{"formula": "hydroxylated wurtzite ZnO(0001), with 5.6 bridging OH per nm²", "case": "surface Zn atom (bonded to 4 O; 1.3 Å below the adsorbate-free surface's top heavy atom; one of 2 alike) beside intact adsorbed AlCl3, coverage 0.92 per nm²", "xc": "r2SCAN ΔSCF on r2SCAN+rVV10 geometries", "remark": "its lab check passed, but had no case like this; the slab has an unscreened polarization field; partly dissociated, with a bond stretched by over 18%; at best metastable, as a reacted form is lower; a bond of the surface opens", "final-state (screening) part of the Zn 2p3/2 shift (relative to the substrate's own line) [eV]": 0.23}